DFT results

Task: estimate the HISS result for the Fe-vacancy pair (FeGa–VGa) in wurtzite GaN (No. 186) (net spin 5 μB at charge -1 and 6 μB at charge -2) (remark: may be a broken-symmetry spin state; the spin is unsure; this method missed its lab check).
Answer: double acceptor level (-1/-2) above E_v 2.18 eV and double acceptor level (-1/-2) below E_c 1.88 eV

Q: What does HSE06 on r²SCAN+rVV10 geometries give for an AbbA BaaB In2SSe homobilayer of GaSe-type layers, sequence S-In-In-Se / Se-In-In-S from the bottom up (sites lettered from the bottom, anions in capitals) (remark: not checked against measurements)?
A: The computed band gap E_g is 2.04 eV.

Q: What does HSE06 give for Ag at an interstitial site (Ag_i) in α-Al2O3 (charge 0, spin 1/2, about C3 symmetry, nucleus: Ag with 2 Al at 2.17 to 2.41 Å and 6 O at 2.22 to 2.27 Å, part of the defect, 2.17 Å from the atom with the most spin) (remark: transition-metal guests' couplings missed their lab check; this charge is never the stable one)?
A: The b(¹⁰⁷Ag) (A∥ = a + 2b) is -21.7 MHz.

Task: estimate the rev-vdW-DF2//r²SCAN+rVV10 result for the reaction HBr(g) → HBr(surface, split or whole) on initially bare anatase TiO2(001), after adsorbing 5.5 HBr per nm² (1.28 nm² cell) (remark: not checked against measurements; a rebuilt layer, which a real surface needn't reach; the starting surface has a lower form).
Answer: mean ΔE_rxn from zero up to this coverage -1.33 eV and mean energy change of the reaction on going from 3.1 nm⁻² to this coverage -0.82 eV

Task: estimate the ωB97X-D3(BJ) result for the gas-phase reaction of CuI with (CH3)3CNH2 giving Cu((CH3)3CNH) and HI.
Answer: length of the new copper–nitrogen bond in the first reaction product 1.83 Å, Mayer's bond order for the new copper-nitrogen bond in the first-listed product 0.96, q_Cu (Hirshfeld, product 1) 0.35 e, length of the newly formed H–I bond in the second product 1.61 Å and MBO of the newly formed H–I bond in product 2 0.99

Task: estimate the r2SCAN result for an O atom (bonded to 1 In, 1 Ga and 1 Zn; 2.52 Å from the defect) at interstitial H (charge +1; as a hydroxyl; nearest metals Ga at 2.4 Å, Zn at 2.7 Å, In at 2.7 Å, Ga at 2.8 Å and In at 3.2 Å) in amorphous In-Ga-Zn-O (In:Ga:Zn = 3:2:1) (remark: not checked against measurements; a learned potential made the glass; without the cell's charged background, about 0.2 eV higher per unit of positive charge; with the core hole its sign may differ).
Answer: initial-state O 1s core-level binding energy shift relative to the O average in the defect-free film 0.06 eV and initial-state O 1s core-level shift (CLS) from the same atom's binding energy in the pristine structure 0.05 eV

Task: estimate the ωB97M-V//ωB97X-D3(BJ) result for gaseous Co(SiH3)(CO)⁺ (rearranged, cation of: carbonyl(silyl)cobalt) (remark: spin-contaminated).
Answer: spin multiplicity of the ground state 2

Task: estimate the optB86b-vdW on r²SCAN geometries result for V migration by the vacancy mechanism in MoSi2 (I4/mmm) (on Mo's site, paired with a vacancy of Mo, rich limits set by the pure elements or spontaneous vacancies, ignoring other compounds) (remark: the same calculation in r2SCAN missed its lab check; may not be converged with the cell's size; an upper bound; diffusion in real samples may be far faster).
Answer: activation energy for diffusion including vacancy formation in the molybdenum-rich limit 9.52 eV and activation energy for diffusion including vacancy formation in the silicon-rich limit 8.15 eV

Q: What does DD-r²SCAN give for Mg on Si's site next to N on O's site in alpha-quartz SiO2 (P3221) (in its lowest form at each charge) (remark: its two charges lie on unlike sites or axes; not checked against measurements)?
A: The donor level (+1/0) above E_v is 4.24 eV.

Q: What does harmonic transition-state theory on rev-vdW-DF2 give for surface decomposition of CH3CH(CH3)NH2* to CH3CH(CH2)NH2* + H* on the Al termination of NiAl(100) (remark: this method missed its lab check on barriers)?
A: The base-10 logarithm of the forward reaction rate constant in s⁻¹ at 200 °C is 3.1, the base-10 logarithm of the forward reaction rate constant in s⁻¹ at 300 °C is 4.7, the base-10 logarithm of the forward reaction rate constant in s⁻¹ at 400 °C is 5.8, the log₁₀(k_−1/s⁻¹), reverse step, per site with θ = 1 for each reacting adsorbate, T = 300 °C is -2.3 and the log10 of the reactive uptake coefficient per gas-surface collision at T = 300 °C is -0.2.

Task: estimate the HSE06 on r²SCAN geometries result for an O atom (bonded to 2 In, 1 Ga and 1 Zn; 3.80 Å from the defect) at an O vacancy with one H 4.3 Å away (charge +1; as H on metal; the missing O was bonded to 2 In and 1 Ga; the metals nearest to the vacant site are Ga at 1.9 Å, In at 2.4 Å, In at 2.9 Å, Zn at 3.3 Å and Zn at 4.0 Å) in a-InGaZnO4 (low density, 4.75 g/cc) (remark: such values missed their lab check; a learned potential made the glass).
Answer: NQCC C_Q for ¹⁷O -3.13 MHz

Task: estimate the HSE06-D3(BJ) on r²SCAN+rVV10 geometries result for an antiparallel bilayer of CdI2-type CaCl2 midway between AbC AcB and AbC BaC stacking (sites lettered from the bottom, anions in capitals) (remark: not checked against measurements; sensitive to the layer spacing, which this method didn't relax).
Answer: energy difference relative to the AbC AcB stacking configuration 22.33 meV per unit cell

Task: estimate the r2SCAN result for an O atom (bonded to 1 In and 3 Zn; 2.68 Å from the defect) at interstitial H (charge -1; as a hydroxyl; nearest metals Zn at 2.5 Å, Zn at 2.6 Å, Zn at 2.6 Å, In at 2.7 Å and In at 2.7 Å) in amorphous indium-zinc oxide (1:2 In:Zn) (remark: not checked against measurements; a learned potential made the glass; it may ionize in a larger cell; metals trap two of the electrons, and in HSE06 such forms are almost never as stable as charge +1; includes a lasting rearrangement of the glass; without the cell's charged background, about 0.2 eV higher per unit of positive charge; with the core hole its sign may differ).
Answer: initial-state O 1s core-level binding energy shift relative to the O average in the defect-free film 0.51 eV and initial-state O 1s core-level shift (CLS) from the same atom's binding energy in the pristine structure 0.01 eV

Q: What does r²SCAN+rVV10 give for a C atom (bonded to 3 H and C; 2.7 Å above the adsorbate-free surface's top heavy atom) of intact adsorbed AlEt3 on bare (110) face of GaAs (coverage 0.74 per nm²) (remark: partly dissociated, with a bond stretched by over 18%)?
A: The min. C-H bond distance is 1.09 Å, the max. C-H bond distance is 1.10 Å and the r(C-C) is 1.53 Å.

Q: What does PBEsol give for a free-standing 2.94 nm thick (100) film of cubic Co (No. 225) (17 atomic layers) (remark: not checked against measurements)?
A: The energy ΔE above the bulk crystalline phase (T = 0 K) is 0.129 eV atom⁻¹ and the effective surface energy γ_eff at 0 K (excess energy per nominal area) is 2.94 J/m2.

Task: estimate the PBEsol result for the band of the O-H stretch of hydrogen-bonded OH bonded to two Hf (the 2nd highest in wavenumber of 3 such; one mode per cell) at the reacting site before the step O-H* + (O)2HfCl2* → (O)3HfCl* + HCl (earlier: HfCl4 binds at O-H and loses Cl as HCl, then the grafted group loses Cl as HCl to another O-H; one surface proton had also moved) on hydroxylated monoclinic HfO2(001) slab carrying 7.6 bridging OH groups per square nanometer (1.1 nm² cell) (remark: such values missed their lab check in r2SCAN+rVV10).
Answer: ω_harm 3018 cm^-1